{"compound": "hydroxylated (101) surface of α-cristobalite SiO2, 4.9 OH nm⁻², all single silanols", "system": "reaction O-VCl3* + NH3 → O-VCl2(NH2)* + HCl (co-reactant's ligand exchange; following O-H* + VCl4 → O-VCl3* + HCl; the grafted V is bonded to one O and one OH of the surface), 1.63 nm² cell", "method": "r2SCAN+rVV10", "remark": "not checked against measurements", "energy of adsorption before reaction, with negative values for bound states [eV]": -1.31, "net reaction energy including product desorption, from separated reactants to separated products [eV]": 0.62, "reaction energy ΔE, separated reactants → separated products, at the most favorable site found [eV]": 0.37, "energy of the adsorbed products relative to the separated reactants, before desorption [eV]": 0.27, "energy cost of desorbing the gaseous product from the surface [eV]": 0.35}
{"compound": "clean Si(111)-2×2 with adatoms", "system": "reaction SiH2I2(g) → SiH2I* + I* (dissociative adsorption; SiH2I goes to the Si rest atom and I to the Si adatom) at an adatom and the nearest rest atom (bare Si and bare Si), 1.54 nm² cell", "method": "r2SCAN+rVV10", "remark": "not checked against measurements", "energy of adsorption before reaction, with negative values for bound states [eV]": -0.61, "reaction energy ΔE, separated reactants → product [eV]": -2.44}
{"compound": "monoclinic HfO2(-111) with hydroxyl coverages of 2.3 OH/nm² (terminal) and 2.3 OH/nm² (bridging)", "system": "reaction O-H* + SiMe3(NHSiMe3) → O-SiMe3* + SiMe3(NH2) (first ligand exchange), 1.31 nm² cell", "method": "HSE06-D3(BJ)//r2SCAN+rVV10", "remark": "not checked against measurements; a more strongly bound state lies off this path", "energy of adsorption before reaction, with negative values for bound states [eV]": -1.33}
{"compound": "(0001) β-Si3N4 bearing 6.0 Si-H bonds and 6.0 NH groups per nm²", "system": "etch step (*N)2(*NH)SiH + H2O(g) → (*N)2(*NH)Si(OH) + H2(g) (H2O replacing H), 1.50 nm² cell", "method": "HSE06-D3(BJ)//r2SCAN+rVV10 with a ωB97M-V cluster correction", "remark": "not checked against measurements", "energy change on adsorption of the intact reactant (negative if bound) [eV]": -0.37, "reaction energy ΔEr (free reactants → free products) [eV]": -1.02, "reaction energy before product desorption (relative to isolated reactants) [eV]": -1.09, "energy required to desorb the volatile reaction product [eV]": 0.07}
{"compound": "Ta(110) clean surface", "system": "reaction CCTBA → CO* + C11H10Co2O5* (dissociative adsorption), 1.23 nm² cell", "method": "RPBE//r2SCAN+rVV10", "remark": "not checked against measurements", "energy of adsorption before reaction, with negative values for bound states [eV]": -5.29, "reaction energy ΔE, separated reactants → product [eV]": -5.32}
{"compound": "fluorinated α-Al2O3(0001) with 10.2 F/nm²", "system": "ligand transfer F* + TiCl4 → Cl* + TiFCl3, which hands Cl to a top Al atom (originally bonded to 2 O and 2 F; already with 1 Cl in place of as many F), 1.37 nm² cell", "method": "ωB97M-V//r2SCAN+rVV10", "remark": "not checked against measurements; the starting surface has a lower form", "energy of adsorption before the reaction step (negative if bound) [eV]": -0.83, "reaction energy ΔE = E(separated products) − E(separated reactants) [eV]": 0.99}
{"compound": "hydroxylated ZrO2(-111) (monoclinic) with 2.3 terminal OH, 2.3 bridging OH and 2.3 H2O per square nanometre", "system": "reaction O-H* + Ti(OiPr)4 → O-Ti(OiPr)3* + iPrOH (first ligand exchange), 1.33 nm² cell", "method": "r2SCAN+rVV10", "remark": "not checked against measurements", "energy of adsorption before reaction, with negative values for bound states [eV]": -2.65, "net reaction energy including product desorption, from separated reactants to separated products [eV]": -0.98, "reaction energy ΔE, separated reactants → separated products, at the most favorable site found [eV]": -2.24, "energy of the adsorbed products relative to the separated reactants, before desorption [eV]": -1.96, "energy cost of desorbing the gaseous product from the surface [eV]": 0.98}
{"compound": "Si0.5Ge0.5(100) with Si–Ge heterodimers capped by OH at Si and H at Ge, on alternate sides of the row", "system": "etch step (*GeH)(*Si)2Si(OH) + HCl(g) → (*GeH)(*Si)SiCl(OH) + *SiH (HCl breaking the Si-Si back bond), at a site where one Si atom starts bonded to O at 1.66, Si at 2.35, Si at 2.37, Ge at 2.47 Å, 1.22 nm² cell", "method": "rev-vdW-DF2//r2SCAN+rVV10", "remark": "not checked against measurements; one random arrangement of the alloy", "energy of adsorption before the reaction step (negative if bound) [eV]": -0.45, "ΔE_rxn (separated reactants → product) [eV]": -0.60}
{"compound": "Ge(111) surface with H termination", "system": "reaction GeH4(g) + H* → GeH3* + H2(g) (exchange with a surface group; the molecule's Ge atom gives one of its own H atoms to the leaving group, and takes the surface's) at a surface Ge atom, 1.25 nm² cell", "method": "ωB97M-V//r2SCAN+rVV10 with a CCSD(T) cluster correction", "remark": "not checked against measurements", "energy of adsorption before reaction, with negative values for bound states [eV]": -0.16, "net reaction energy including product desorption, from separated reactants to separated products [eV]": -0.44, "energy of the adsorbed products relative to the separated reactants, before desorption [eV]": -0.48, "energy cost of desorbing the gaseous product from the surface [eV]": 0.04}
{"compound": "clean GaAs (111)B substrate with the (2×2) surface structure", "system": "reaction CBr4(g) → CBr3* + Br* (dissociative adsorption) at two atoms of one trimer (bare As and bare As), 1.66 nm² cell", "method": "rev-vdW-DF2//r2SCAN+rVV10", "remark": "not checked against measurements", "energy of adsorption before reaction, with negative values for bound states [eV]": -0.52, "reaction energy ΔE, separated reactants → product [eV]": -0.86}
{"compound": "bare Ir(111)", "system": "reaction Ru(EtCp)2 → C14H17Ru* + H* (dissociative adsorption), 1.02 nm² cell", "method": "r2SCAN+rVV10", "remark": "not checked against measurements", "energy of adsorption before reaction, with negative values for bound states [eV]": -1.38}
{"compound": "β-ZrF4(100)", "system": "ligand transfer F* + Zn(C2H5)2 → C2H5* + ZnF(C2H5), which hands C2H5 to a top Zr atom (originally bonded to 6 F), 1.54 nm² cell", "method": "rev-vdW-DF2//r2SCAN+rVV10", "remark": "not checked against measurements", "energy of adsorption before the reaction step (negative if bound) [eV]": -0.26, "reaction energy ΔE = E(separated products) − E(separated reactants) [eV]": 0.88}
{"compound": "HfF4 (amorphous)", "system": "ligand transfer F* + B(CH3)3 → CH3* + BF(CH3)2, which hands CH3 to a top Hf atom (originally bonded to 6 F), 1.39 nm² cell", "method": "HSE06-D3(BJ)//r2SCAN+rVV10", "remark": "not checked against measurements; one site of one small amorphous model", "energy of adsorption before the reaction step (negative if bound) [eV]": -0.45, "reaction energy ΔE = E(separated products) − E(separated reactants) [eV]": 0.70, "ΔE from separated reactants to adsorbed products, prior to desorption [eV]": 0.12, "desorption energy of the gaseous reaction product [eV]": 0.58}
{"compound": "bare wurtzite ZnO(10-10)", "system": "etch step NF3(g) → F (on 1 Zn) + F (on 2 Zn) + NF (on 1 O), with the surface's Zn-O formed, and Zn-O parted (NF3 breaking its N-F bond), 1.34 nm² cell", "method": "RPBE//r2SCAN+rVV10", "remark": "not checked against measurements", "energy change on adsorption of the intact reactant (negative if bound) [eV]": 0.18, "ΔE (separated reactants → product) [eV]": -2.46}
{"compound": "clean (110)-oriented InP surface", "system": "reaction AsH2C(CH3)3(g) → AsHC(CH3)3* + H* (dissociative adsorption; AsHC(CH3)3 goes to the In atom and H to the P atom) at two top atoms that face each other across a trough (bare In and bare P), 1.47 nm² cell", "method": "rev-vdW-DF2//r2SCAN+rVV10", "remark": "not checked against measurements", "energy change on reactant adsorption (adsorbed minus separated) [eV]": -0.87, "product energy relative to the isolated reactants [eV]": -0.75}
{"compound": "bare Nb(110)", "system": "reaction AlMe3 → AlMe2* + Me* (dissociative adsorption), 1.23 nm² cell", "method": "RPBE//r2SCAN+rVV10", "remark": "not checked against measurements", "energy of adsorption before reaction, with negative values for bound states [eV]": -0.56, "reaction energy ΔE, separated reactants → product [eV]": -1.03}
{"compound": "LaF3(0001)", "system": "ligand transfer F* + HfCl4 → Cl* + HfFCl3, which hands Cl to a top La atom (originally bonded to 9 F), 1.33 nm² cell", "method": "rev-vdW-DF2//r2SCAN+rVV10", "remark": "not checked against measurements", "energy of adsorption before the reaction step (negative if bound) [eV]": -1.54, "reaction energy ΔE = E(separated products) − E(separated reactants) [eV]": -0.31, "ΔE from separated reactants to adsorbed products, prior to desorption [eV]": -1.69, "desorption energy of the gaseous reaction product [eV]": 1.38}
{"compound": "otherwise bare InAs(110)", "system": "reaction H2(g) + CH3* → H* + CH4(g) (exchange with a surface group; the molecule's H atom bonds to the surface group's C atom, and the rest of the molecule stays on the surface) at a surface In atom, a neighbouring As bears H, 1.57 nm² cell", "method": "ωB97M-V//r2SCAN+rVV10", "remark": "not checked against measurements", "energy of adsorption before reaction, with negative values for bound states [eV]": -0.12, "net reaction energy including product desorption, from separated reactants to separated products [eV]": -0.09, "energy of the adsorbed products relative to the separated reactants, before desorption [eV]": -0.35, "energy cost of desorbing the gaseous product from the surface [eV]": 0.27}
{"compound": "Pd(111) clean surface", "system": "reaction AlMe3 → AlMe2* + Me* (dissociative adsorption), 1.05 nm² cell", "method": "rev-vdW-DF2//r2SCAN+rVV10", "remark": "not checked against measurements; its electronic state is in doubt", "energy of adsorption before reaction, with negative values for bound states [eV]": -1.96, "reaction energy ΔE, separated reactants → product [eV]": -2.23}
{"compound": "InN (0001) face covered with adsorbed hydrogen", "system": "reaction SiH2(g) + H* → SiH3* (insertion in a surface bond) at a surface In atom, H on three top atoms in four, 1.30 nm² cell", "method": "HSE06-D3(BJ)//r2SCAN+rVV10", "remark": "not checked against measurements; a structure isn't fully relaxed", "energy of adsorption before reaction, with negative values for bound states [eV]": -2.19, "energy change from the separated reactants to the product, at the best site located [eV]": -3.23}
{"compound": "clean GaP(110)", "system": "etch step CH2F2(g) → CH2F (on 1 P) + F (on 1 Ga) (CH2F2 breaking its C-F bond), 1.25 nm² cell", "method": "rev-vdW-DF2//r2SCAN+rVV10", "remark": "not checked against measurements", "energy of adsorption before the reaction step (negative if bound) [eV]": -0.30, "ΔE_rxn (separated reactants → product) [eV]": -1.18}
{"compound": "clean TiN(100)", "system": "reaction B2H6 → H* + B2H5* (dissociative adsorption), 1.16 nm² cell", "method": "rev-vdW-DF2//r2SCAN+rVV10", "remark": "not checked against measurements", "energy of adsorption before reaction, with negative values for bound states [eV]": -0.45, "reaction energy ΔE, separated reactants → product [eV]": 0.82}